## TaNbSn in I4mm, (100) surface, 7.0 Å film
PBEsol results
density of states within about 0.2 eV of the Fermi energy: 0.996 states/eV per atom

## CsKCd2P2 in P-3m1, (11-20) surface, 4.4 Å film
PBEsol results
surface energy σ: 0.4 J m-2

## monoclinic Ti<sub>3</sub>VO<sub>8</sub> in P2/m, no. 10, Cl substituting for O (site 4 of 4), sublattice concentration 1/32
HSE06 results
unit-cell parameter a: 4.617 Å
lattice parameter b: 2.961 Å
cell parameter along the c axis: 9.256 Å
average nearest-neighbor distance at the 3-coordinate dopant site: 2.379 Å
volumetric strain based on volume per atom: 3.857 %

## hexagonal MgHf<sub>4</sub>InC<sub>2</sub> in P-6m2, no. 187, Hg substituting for In, sublattice concentration 1/4
r2SCAN results
volumetric strain based on volume per atom: -0.220 %

## triclinic In<sub>3</sub>GaPAs<sub>3</sub> in P1, no. 1
r2SCAN results
unit-cell parameter a: 4.203 Å
lattice parameter b: 7.285 Å
cell parameter along the c axis: 7.286 Å
density: 5.286 g/cm³
avg. NN distance r<sub>NN</sub>: 2.517 Å
average distance d<sub>avg</sub> from P to the 4 nearest atoms: 2.535 Å

## rhombohedral Pd<sub>2</sub>Te<sub>3</sub> in R-3c, no. 167, (10-11) face, 11.5 Å thick film
PBEsol results
density of states within about 0.2 eV of the Fermi energy: 0.527 states/eV per atom

## tetragonal NbPd<sub>4</sub> in I4/m, no. 87
r2SCAN+rVV10 results
formation energy per atom: -0.4 eV per atom

## monoclinic In<sub>4</sub>PAsBiSb in Pm, no. 6
PBEsol+D3 results
mean atomic volume: 31 Å³ per atom

## tetragonal FrLiPo in P4/nmm, no. 129, Na substituting for Li, sublattice concentration 1/8
HSE06 results
unit-cell parameter a: 5.253 Å
cell parameter along the c axis: 8.657 Å
average nearest-neighbor distance at the 4-coordinate dopant site: 3.129 Å
volumetric strain based on volume per atom: 1.878 %

## Cd2Zn3Se2Te3 in Cm, (010) surface, 8.6 Å film
r2SCAN results
valence band maximum below the vacuum level: 5.7 eV

## Zr5Ga3 in P63/mcm, Hf substituting for Zr (8-fold site), 1 in 20
r2SCAN+SOC results
remark: doubtful: it includes the strain energy of another functional's geometry
energy of substitution: 0.1 eV

## tetragonal V<sub>4</sub>Pt<sub>5</sub>Pd in P4/mmm, no. 123, Ir substituting for Pt (site 3 of 3), 20% Ir-doped
HSE12s results
density of states within about 0.4 eV of the Fermi energy: 0.560 states/eV per atom

## tetragonal Hf<sub>2</sub>Si in I4/mcm, no. 140, W substituting for Si, sublattice concentration 1/8
rSCAN results
density of states within about 0.4 eV of the Fermi energy: 0.619 states/eV per atom

## monoclinic SrCaCo<sub>4</sub>Ga<sub>2</sub>B<sub>2</sub> in C2, no. 5
HSE06 results
remark: doubtful: it includes the strain energy of another functional's geometry
mixing enthalpy with respect to F222 SrCaCo<sub>4</sub>Ga<sub>4</sub> and F222 SrCaCo<sub>4</sub>B<sub>4</sub>: 109.3 meV/atom

## trigonal Ti<sub>5</sub>TaAl<sub>2</sub>C<sub>4</sub> in P-3m1, no. 164, neutral vacant C site (next to 6 Ti), 48-atom cell, chemical potentials of the pure elements
AM05 results
remark: doubtful: it includes the strain energy of another functional's geometry
defect formation energy: 2.3 eV

## monoclinic La<sub>6</sub>C<sub>2</sub>N in C2/m, no. 12, (010) face, 3.6 Å thick film
vdW-DF-C09 results
density of states within about 0.2 eV of the Fermi energy: 1.368 states/eV per atom